Simulation summary

## monoclinic hafnium oxide, Ta interstitial, spin state with total moment 1 μB for defect charge 0 and 0 μB for defect charge -1
DD-r²SCAN results
remark: such barriers missed their lab check, and real ones can be far lower
classical activation energy for electron capture at charge 0, from the CC diagram: 0.05 eV
Marcus-theory energy barrier to electron capture, initial charge 0: 0.05 eV

## molybdenum disilicide (I4/mmm), C11b structure, uniaxial [100] tension superimposed on a constant hydrostatic tensile stress of 2 GPa, other stress components relaxed, stress and strain relative to the hydrostatic state
DFT-r2SCAN results
remark: not checked against measurements; approximate; only a few wavevectors were tested
σ_true at first loss of stability (by phonon softening): 37.7 GPa
relative elongation ΔL/L0 at the first loss of stability: 14.7 %

## dissociative ionization of gaseous W(CO)2(NO) to W(CO)2⁺ + NO + 2e⁻ by electron impact
B2GP-PLYP-D3(BJ)//ωB97X-D3(BJ) results
remark: not checked against measurements; spin-contaminated; a ground state's spin is unsure
Eth (thermochemical, 0 K): 10.96 eV

## amorphous Ga-Zn mixed oxide with a molar Ga-to-Zn ratio of 1:1, Zn atom (with a share of the trapped electrons; neighbours O at 2.02, 2.03 and 2.47 Å; nearest metal Zn at 2.41 Å; 2.78 Å from the defect) at interstitial H (charge -1; as a hydroxyl; nearest metals Ga at 2.5 Å, Ga at 2.5 Å, Zn at 2.5 Å, Zn at 2.6 Å and Zn at 2.8 Å)
LAK on r²SCAN geometries results
remark: such values missed their lab check; a learned potential made the glass; metals trap two of the electrons, and in HSE06 such forms are almost never as stable as charge +1; the sign means little, as η is near 1
⁶⁷Zn quadrupole coupling constant (C_Q): -33.0 MHz
EFG asymmetry parameter η: 0.93

## the reaction TaCp(NH)(CO)* → TaCpN(CO)* + H* on N-terminated ε-TaN(10-11)
harmonic transition-state theory on r²SCAN+rVV10//rev-vdW-DF2 results
remark: the same calculation in rev-vdW-DF2 missed its lab check on barriers
log10 of the forward rate constant in s⁻¹ at 200 °C: 1.2
log10 of the forward rate constant in s⁻¹ at 300 °C: 3.3
log10 of the forward rate constant in s⁻¹ at 400 °C: 4.8
base-10 logarithm of the per-site reverse rate constant in s⁻¹ at 300 °C and unit coverages: -0.4

## wurtzite ZnO with Li on 25% of the cation sites and Al on 25% of the cation sites, stress-free, one quasi-random Zn24Li12Al12O48 cell, single domain
DFT-PBEsol results
remark: not checked against measurements
C11: 165 GPa
C12: 82 GPa
C13: 75 GPa
C33: 170 GPa
C44: 41 GPa

## pseudomorphic Mg on Hf(0001), 1 monolayer
r²SCAN+rVV10 results
remark: the slab's magnetism may be an artefact
surface work function: 4.33 eV
shortest bond from the contact layer to a substrate Hf atom: 3.23 angstrom
abs(μ_spin) per atom (Hirshfeld, top layer): 0.00 μ_B

## α-quartz silica (P3221), C–O defect pair (C_{Si}–O_{i}), charge -1, spin 1/2, about C1 symmetry, nucleus: Si with 5 O at 1.64 to 1.84 Å, 1.64 Å from the atom with the most spin
PBEsol on HSE06 geometries results
remark: this charge is never the stable one
Voronoi spin population of the atom: -0.015 electrons